At the r2SCAN level, an O atom (bonded to 1 In and 3 Zn; 2.82 Å from the defect) at an O vacancy holding one H (charge -1; as H on metal; the missing O was bonded to 1 In, 1 Ga and 2 Zn; nearest metals Zn at 1.9 Å, Ga at 1.9 Å, In at 2.3 Å, Zn at 2.4 Å and Ga at 3.5 Å) in amorphous InGaZnO4 of low density (5.53 g/cm³) (remark: such values missed their lab check; a learned potential made the glass; it may ionize in a larger cell; metals trap two of the electrons, and in HSE06 such forms are almost never as stable as charge +1) shows a ¹⁷O NMR quadrupolar coupling parameter C_Q of 2.54 MHz and an asymmetry parameter of the nuclear quadrupole interaction of 0.37.
At the transition-state theory on optB88-vdW//r²SCAN+rVV10 level, aniline adsorbed on a-SiO2 surface covered with fluorine at 4.1 atoms/nm² (1.45 nm² cell, gas at 10 Pa) (remark: not checked against measurements; one patch of a glass that a learned potential made; the slab has a lower form) shows a log10(θ) at adsorption-desorption equilibrium for the intact molecule, 250 °C, reactions ignored of -5.2.
According to r²SCAN+rVV10, WOCl4 on p(2×2)-O/Ru(0001), 0.25 ML O in hcp hollows (coverage 0.99 per nm², intact) (remark: at best metastable, as a reacted form is lower in r2SCAN+rVV10) has a minimum Cl-Ru distance between adsorbate Cl and surface Ru of 2.45 angstrom, a minimum O-Ru distance between adsorbate O and surface Ru of 2.20 angstrom, a minimum W-O distance between adsorbate W and surface O of 2.02 angstrom, a largest-magnitude change in W-Cl bond length on adsorption (signed) of 0.333 angstrom and a largest-magnitude change in W-O bond length on adsorption (signed) of 0.074 angstrom.
At the RPBE level, the bcc Mo(110) / CsCl-type NiAl(110) junction (listed from the bottom up, matched at 6:4 surface cells, strained by up to 2.5%, each crystal's close-packed rows turned from the last one's by 16°) (remark: the same calculation in r2SCAN missed its lab check; an idealized interface) shows a Wa for NiAl over Mo of 3.10 J m⁻².
At the r²SCAN+rVV10 level, the etch step (*Si)3SiH + HBr(g) → (*Si)3SiBr + H2(g) (HBr replacing H) on H-terminated Si(111) with one H per top-layer Si atom (1.15 nm² cell) shows a r(Si-Br) at the TS, bond formed of 2.88 angstrom, a H-H distance at the transition state (a bond that the reaction forms) of 0.87 Å, a Br-H separation at the saddle point (bond broken in the reaction) of 1.90 angstrom, a Si-H separation at the saddle point (bond broken in the reaction) of 1.77 angstrom and a lower bound on the imaginary frequency of the transition state of 653 cm^-1.
At the rev-vdW-DF2 level, one carbon atom incorporated on the silicon sublattice in the outermost plane of the silicon-terminated (011) face of PtSi (axes b < a < c) (remark: metastable, as the impurity lies lower away from the site) shows a signed vertical distance of C above the clean slab's top atoms of -0.33 angstrom, an off-center displacement of C of 0.58 angstrom, a nearest C–Pt separation of 2.03 angstrom, a Bader net atomic charge Q(C) of -0.35 e and a maximum host-atom displacement Δr_max of 0.25 angstrom.
According to ωB97X-D3(BJ), gaseous MoHCl (name: chlorohydridomolybdenum) has a d(Mo–H) of 1.708 angstrom, a d(Mo–Cl) of 2.269 angstrom and a θ(Cl–Mo–H) of 114 °.
According to HSE06, an oxygen divacancy (V_{O}–V_{O}) in Hf1 O2 (Pca2_1, No. 29) (in its lowest form at each charge) (remark: the pair may not be bound; the supercell may bias an open shell's anisotropy; a doubtful electronic state; not checked against measurements) has a defect level E(+2/+1) − Ev, hydrostatic strain with ΔV/V₀ = -1.5% of 3.695 eV, a defect level E(+2/+1) − Ev, hydrostatic strain with ΔV/V₀ = +1.5% of 3.781 eV, a Fermi level above EV at which the stable charge state changes between +2 and +1, with +2% biaxial strain in the (001) plane of 3.835 eV, a CTL (+2/+1) referenced to the valence band edge at -1% strain, uniaxial loading along [100] of 3.721 eV and a CTL (+2/+1) referenced to the valence band edge at +1% strain, uniaxial loading along [100] of 3.756 eV.
At the rev-vdW-DF2 level, the elementary step Mo(H2O)(NH2)* → Mo(NH2)* + H2O* on the Mo/N termination of β-Mo2N(001) (remark: this method missed its lab check; the saddle is mainly another motion than the bond's breaking) shows an intrinsic activation energy of the surface step, from the adsorbed reactant of 0.68 eV.
According to transition-state theory on r²SCAN+rVV10, the reaction Mo(NtBu)2(NMe2)2 → Mo(NtBu)2(NMe2)* + NMe2* (Mo(NtBu)2(NMe2)2 = bis(tert-butylimido)bis(dimethylamido)molybdenum) at a full inhibitor layer of ethanol (bound by EtOH → C2H5O* + ½ H2; 6.7 per nm²) on clean tungsten (110) surface (1.48 nm² cell, gas at 10 Pa) (remark: not checked against measurements; a higher saddle may lie on the way; a product has no bond to the surface, and might desorb; an unconfirmed saddle; the inhibitors move aside, over an unknown barrier; with estimated vibrations) has a log10(net TOF / s⁻¹) at 150 °C, without competing reactions of -46.1, a log10(net TOF / s⁻¹) at 250 °C, without competing reactions of -38.6 and a log10(net TOF / s⁻¹) at 350 °C, without competing reactions of -33.4.
According to r²SCAN+rVV10//rev-vdW-DF2, TiCpCl adsorbed on N/Ti-terminated TiN(100) (remark: the same calculation in rev-vdW-DF2 missed its lab check) has an E_f (vs. Ti(s), CH4(g), HCl(g), H2(g)) of 2.57 eV.
According to CCSD(T)//ωB97X-D3(BJ), the reaction MoBr(CO)(g) + e⁻ → Mo(CO)(g) + Br⁻(g) (remark: not checked against measurements) has a 0 K thermochemical limit for the reaction of 0.97 eV.
At the r²SCAN+rVV10 level, Al(iPr)3 adsorbed on hydroxylated α-Al2O3(0001), with 15.3 bridging OH per nm² (coverage 0.73 per nm², intact) (remark: not checked against measurements) shows an E_ads (negative for stable adsorption) of -1.67 eV.
At the ωB97M-V//r²SCAN+rVV10 level, the reaction N-H* + HfCl4 → N-HfCl3* + HCl at a full inhibitor layer of butyltrihydroxysilane (bound by Si(nBu)(OH)3 + NH2* → SiC4H11O3* + NH3; 3.4 per nm²) on a-Si3N4 surface bearing 4.3 NH2 groups and 4.3 NH groups per nm² (1.16 nm² cell) (remark: not checked against measurements; its edge-sharing tetrahedra may be unusually reactive; one patch of a glass that a learned potential made; the separated products may be too high; the slab has a lower form) shows a reaction energy from the separated reactants to the separated products of 0.56 eV.
At the HSE06+rVV10 on r²SCAN+rVV10 geometries level, a single Al adatom on suspended single-layer 1H-MoS2 containing one S vacancy in its upper face, at 6% biaxial tension (remark: the same calculation in r2SCAN+rVV10 missed its lab check) shows a −ΔE_ads at the most stable site, relative to the free atom of 4.06 eV, a relative energy of the permeation transition state (reference: isolated atom) of -2.59 eV, an energy change from an adatom on the pristine sheet to the most stable site of -1.31 eV and an energy of the penetration transition state referenced to the adatom on the pristine sheet of 0.16 eV.
At the ωB97X-D3(BJ) level, gaseous Os(OH)4⁻ (quartet, anion of: tetrahydroxoosmium) shows a distance from central Os to ligand O of 1.967 angstrom, a smallest angle between two Os–O bonds at the same Os atom of 90 ° and a largest oxygen–osmium–oxygen bond angle of 180 °.
At the r²SCAN+rVV10 level, the reaction S(g) → S(surface) on bare Mo(110) following sulfur adsorption, 1.2 × 10¹⁴ cm⁻² S added (0.84 nm² cell) (remark: this method missed its lab check) shows a mean differential reaction energy over the range from zero to this coverage of -6.41 eV.
At the r2SCAN level, a Ga atom (bonded to 4 O; 3.53 Å from the defect) at interstitial H (charge +1; as a hydroxyl; nearest metals In at 2.5 Å, In at 2.7 Å, Ga at 3.0 Å, In at 3.2 Å and In at 3.3 Å) in amorphous 1:4:1 indium-gallium-zinc oxide (remark: such values missed their lab check; a learned potential made the glass) shows a ⁷¹Ga quadrupole coupling constant (C_Q) of 27.1 MHz and an asymmetry parameter of the nuclear quadrupole interaction of 0.87.
According to r²SCAN+rVV10, a C atom (in C6H18N3Si; bonded to 3 H and N; one of 6 alike) of reacted SiH(NMe2)3 (split into C6H18N3Si (on Si) and H (on Ni)) on NiSi(010) (clean surface, Pnma indexing, b = shortest axis) (coverage 0.89 per nm²) (remark: the thin slab distorts; the surface is metastable, as it has a lower form; other products may be lower) has a smallest bonded C–H distance of 1.09 angstrom, a distance from C to its farthest bonded H neighbor of 1.10 angstrom, a r(C-N) of 1.48 angstrom and a height above the topmost non-hydrogen atom of the adsorbate-free surface of 2.9 angstrom.